First-principles data

1. FeZr4N2 (Cmcm): r2SCAN meta-GGA average Bader charge of Zr 1.46 e, average Bader charge of Fe -1.99 e, average Bader charge of N -1.93 e
2. CuPd12Mg3 (P4/mmm): r2SCAN meta-GGA average interband contribution to Im(ε) in the 800–2500 nm range 38
3. Rh2ScGe (Cmcm): r2SCAN meta-GGA average Bader volume of Sc 10.1 Å³, average Bader volume of Rh 18.9 Å³, average Bader volume of Ge 14.2 Å³
4. ZnIrZr2 (Amm2): r2SCAN meta-GGA average Bader volume of Zr 14.7 Å³, average Bader volume of Ir 25.9 Å³, average Bader volume of Zn 19.1 Å³
5. La4Ga2Sn5 (P2/m): r2SCAN meta-GGA C46 1.3 GPa
6. Ir2Ta2La (I4/mmm): r2SCAN meta-GGA mean atomic volume 21.3 Å3/atom
7. Al3MnY3Si2 (P-62m): r2SCAN meta-GGA average Bader volume of Y 15.8 Å³, average Bader volume of Mn 21.9 Å³, average Bader volume of Al 15.5 Å³, average Bader volume of Si 29.6 Å³
8. Rh4Ce4Si3 (C2/c): r2SCAN meta-GGA PDOS(E_F) of cerium 5d orbitals per eV per atom of Ce 0.39, PDOS(E_F) of cerium 4f orbitals per eV per atom of Ce 1.43, PDOS(E_F) of rhodium 4d orbitals per eV per atom of Rh 0.25, PDOS(E_F) of silicon 3p orbitals per eV per atom of Si 0.27
9. C6H8N2NiO4S (Cmcm): r2SCAN+rVV10 shifted to the HSE06 gap refractive index n along [100] at λ = 589 nm 1.88, refractive index n_b at 589 nm 1.73, index of refraction for c-polarized light (589 nm) 1.99
10. AgCuY4 (P4/mmm): r2SCAN meta-GGA maximum spin moment within an atomic sphere 0.23 Bohr magnetons
11. ReMnMg2N4 (I-42m): r2SCAN meta-GGA net magnetization 0.50 μB per atom
12. PdC10N2H10I2 (C2/m): r2SCAN+rVV10 size of the I NMR quadrupolar coupling C_Q 914 MHz, position of the highest-frequency peak in the iodine NQR spectrum 274 MHz